Computed values

According to TPSS, InSc5N6 (space group #10) has an average volume per atom of 11.7 Å^3/atom.